* Si, H–Pd complex (Hᵢ–Pd_Si), charge 0, spin 1/2, about C1 symmetry, nucleus: Si with 1 H at 1.70 Å, 3 Si at 2.32 to 2.37 Å and 1 Pd at 2.44 Å, 4.04 Å from the atom with the most spin: HSE06 (remark: the isotropic part lacks core polarization) principal ²⁹Si hyperfine value (smallest in size) -6.48 MHz, principal ²⁹Si hyperfine value (middle in size) -7.96 MHz, principal ²⁹Si hyperfine value (largest in size) -40.5 MHz